Calculated properties

At the optB88-vdW level, InBiS (C2/m) shows a hole effective mass (harmonic mean over directions) of 0.198 mₑ.
According to HSE06, a (11-20)-oriented film of Y-Pd-Cu-Zn compound Y4PdCu2Zn (thickness ≈ 7 Å, indexed as {110} in the underlying cubic cell, Li substituted for the outermost Cu) has a calculated electronic band gap of 0.00 eV.
According to r²SCAN+SOC, orthorhombic tungsten molybdenum carbide (W3MoC4) (Imm2) (remark: doubtful: it includes the strain energy of another functional's geometry) has a ΔH_f of -0.21 eV per atom.
At the SevenNet-0 (machine-learned potential) level, Sb substituting for Cr (6-fold site) in Cr3GaC2 (P63/mmc) (1 in 24) shows a ΔE_sub of 5.00 eV.
According to HSE06, a neutral Ga monovacancy (4-fold site) in tetragonal La-Ru-Ni-Ga compound LaRuNiGa2 (P4/nmm) (supercell size: 30 atoms) has an electronic density of states near the Fermi level (within about 0.4 eV) of 0.455 states/eV per atom.
At the MS-B86bl level, a P dopant on an Ir site in tetragonal barium iridium oxide (Ba2IrO4) (I4/mmm) (1/5 substitution) shows an electronic density of states near the Fermi level (within about 0.4 eV) of 0.360 states/eV per atom.
At the r²SCAN level, Li substituting for Cu in SrCu2O3 (Cmmm) (1 in 12) shows a ΔE_sub of -2.06 eV.
According to SCAN+rVV10, a (010)-oriented surface of monoclinic beryllium zinc telluride (BeZnTe2) (Cm) (10.3 Å thick film) has an electron affinity of 3.41 eV.
According to r²SCAN+D3(BJ)-ATM, rhombohedral O7 P1 V3 (R3m) (remark: doubtful) has a hole effective mass (harmonic mean over directions) of 4.034 mₑ.
According to HSE12s, a (10-10) film of LaRhGa (about 12 Å thick (on the ordered crystal's own axes)) has a WF of 2.58 eV.
At the MS1 level, a Sc dopant on a Ti site in ilmenite-type NiTiO3 (1/8 substitution) (remark: not the ground state) shows a net spin magnetization integrated over the cell of 15 Bohr magnetons and a largest local magnetic moment (spin contribution) of 1.656 Bohr magnetons.
At the HSE06 level, a neutral La monovacancy in monoclinic lanthanum niobium oxide (LaNbO4) (P2_1) (supercell size: 24 atoms) shows a mean radial shift ⟨Δr⟩ of the defect's first neighbours (negative if inward) of 0.243 Å and a largest displacement of a host atom of 0.629 Å.
At the MS-B86bl level, an I dopant on a S site (site 1 of 3) in trigonal Mo1 S1 Te1 (P3m1) (1/12 substitution) (remark: doubtful: it includes the strain energy of another functional's geometry) shows a ΔE_sub of 1.68 eV.
According to r²SCAN, a tetragonal V-Mn-Ru compound V2MnRu3(101) slab (P4/mmm) (8.5 Å thick film) (remark: not the ground state) has a specific surface energy of 2.84 J/m².
According to MACE-MPA-0 (machine-learned potential), trigonal Zr-Ti-Pt compound ZrTi2Pt9 (P-3m1) has a volume per atom of 15.8 Å^3/atom.
According to PET-OMat-S (machine-learned potential), a neutral Mo vacancy (next to 3 C and 3 N) in TiMo3C2N2 (P-6m2) (32-atom cell, from the pure elements) has a formation enthalpy of 2.69 eV.